Calculated properties

Task: estimate the HISS result for interstitial Fe in beta-Si3N4 in P63/m (net spin 3 μB at charge +1 and 2 μB at charge 0) (remark: such values missed their lab check).
Answer: vertical emission energy for radiative capture of an electron by the defect in charge state +1 0.56 eV, Franck-Condon photoionization energy for electron release from charge 0 1.68 eV, vertical optical emission energy, defect to valence band, charge 0 before capture 4.95 eV and vertical photoionisation energy for hole release from charge state +1 6.07 eV

Q: What does HISS give for an Ir dopant on a Ga site (Ir_Ga) in InGaZnO4 (indium gallium zinc oxide) in P2/m, no. 10 (cation-ordered cell, M = 0 μB at charge +2, M = 1 μB at charge +1) (remark: such values missed their lab check)?
A: The vertical emission energy for radiative capture of an electron by the defect in charge state +2 is 0.92 eV, the Franck-Condon photoionization energy for electron release from charge +1 is 3.66 eV, the vertical optical emission energy, defect to valence band, charge +1 before capture is 0.38 eV and the vertical photoionisation energy for hole release from charge state +2 is 3.13 eV.

Task: estimate the DD-r2SCAN result for an Ir dopant on a Si site (Ir_Si) in alpha-quartz silicon(IV) oxide in P3_221, no. 154 (spin state with total moment 3 μB for defect charge 0 and 2 μB for defect charge -1, metastable form of the defect at charge -1) (remark: such values missed their lab check).
Answer: vertical emission energy for radiative capture of an electron by the defect in charge state 0 3.63 eV, Franck-Condon photoionization energy for electron release from charge -1 5.78 eV, vertical optical emission energy, defect to valence band, charge -1 before capture 4.80 eV and vertical photoionisation energy for hole release from charge state 0 6.95 eV

Task: estimate the DD-r2SCAN result for a Re dopant on a Hf site (Re_Hf) in monoclinic hafnium(IV) oxide (net spin moment: 2 μB for charge +1, 3 μB for charge 0) (remark: a lower electronic state was found; such values missed their lab check).
Answer: vertical emission energy for radiative capture of an electron by the defect in charge state +1 1.60 eV and Franck-Condon photoionization energy for electron release from charge 0 4.81 eV

Q: What does HISS give for Tc on Ga's site in β-Ga2O3 in C2/m (on the Ga site with 6 O neighbours at a mean 2.00 Å, net spin 3 μB at charge +1 and 2 μB at charge 0) (remark: such values missed their lab check)?
A: The vertical emission energy for radiative capture of an electron by the defect in charge state +1 is 0.43 eV and the Franck-Condon photoionization energy for electron release from charge 0 is 2.29 eV.

Task: estimate the DD-r2SCAN result for the Sn–H complex (Sn_Si–H_i) in Si (elemental silicon) (spin state with total moment 0 μB for defect charge +1 and 1 μB for defect charge 0, metastable form of the defect at charge +1) (remark: one charge is never the lowest (negative U); such values missed their lab check).
Answer: vertical emission energy for radiative capture of an electron by the defect in charge state +1 1.00 eV and vertical photoionisation energy for hole release from charge state +1 0.15 eV

Q: What does HISS give for interstitial F in monoclinic ZrO2 in P21/c (net spin 1 μB at charge 0 and 0 μB at charge -1, in a metastable form at charge 0) (remark: the host also self-traps holes; such values missed their lab check)?
A: The vertical optical emission energy, defect to valence band, charge -1 before capture is 0.14 eV and the vertical photoionisation energy for hole release from charge state 0 is 3.50 eV.

Task: estimate the HSE06 result for a Rh dopant on a Ga site (Rh_Ga) in GaN (gallium mononitride) (net spin moment: 2 μB for charge 0, 3 μB for charge -1) (remark: such energies were too low in their lab check).
Answer: vertical emission energy for radiative capture of an electron by the defect in charge state 0 0.51 eV, Franck-Condon photoionization energy for electron release from charge -1 1.81 eV, vertical optical emission energy, defect to valence band, charge -1 before capture 1.41 eV and vertical photoionisation energy for hole release from charge state 0 2.70 eV

Q: What does DD-r2SCAN give for an O vacancy (V_O) in sapphire (aluminum(III) oxide) (net spin moment: 1 μB for charge +1, 0 μB for charge 0) (remark: such values missed their lab check)?
A: The vertical emission energy for radiative capture of an electron by the defect in charge state +1 is 3.19 eV, the Franck-Condon photoionization energy for electron release from charge 0 is 6.60 eV, the vertical optical emission energy, defect to valence band, charge 0 before capture is 3.55 eV and the vertical photoionisation energy for hole release from charge state +1 is 6.96 eV.

Q: What does HSE06 give for interstitial Co in 4H-SiC in P63mc (net spin 1 μB at charge 0 and 0 μB at charge -1) (remark: one charge is never the lowest (negative U); such energies were too low in their lab check)?
A: The vertical emission energy for radiative capture of an electron by the defect in charge state 0 is 0.76 eV, the Franck-Condon photoionization energy for electron release from charge -1 is 1.45 eV, the vertical optical emission energy, defect to valence band, charge -1 before capture is 1.69 eV and the vertical photoionisation energy for hole release from charge state 0 is 2.38 eV.

Task: estimate the HISS result for a Co dopant on a Si site (Co_Si) in zinc-blende Si0.5Ge0.5 in F-43m, no. 216 (atomically ordered alloy, net magnetization 1 μB/cell (q = 0), 2 μB/cell (q = -1)) (remark: may be a broken-symmetry spin state; such values missed their lab check).
Answer: vertical emission energy for radiative capture of an electron by the defect in charge state 0 0.84 eV, Franck-Condon photoionization energy for electron release from charge -1 1.05 eV, vertical optical emission energy, defect to valence band, charge -1 before capture 0.30 eV and vertical photoionisation energy for hole release from charge state 0 0.51 eV

Task: estimate the DD-r2SCAN result for the Be–vacancy complex (Be_Al–V_Al) in AlN (aluminium nitride) (spin state with total moment 1 μB for defect charge +1 and 0 μB for defect charge 0, metastable form of the defect at charge 0) (remark: the same atoms are lower as another defect; such values missed their lab check).
Answer: vertical emission energy for radiative capture of an electron by the defect in charge state +1 3.64 eV, Franck-Condon photoionization energy for electron release from charge 0 5.33 eV, vertical optical emission energy, defect to valence band, charge 0 before capture 1.32 eV and vertical photoionisation energy for hole release from charge state +1 3.00 eV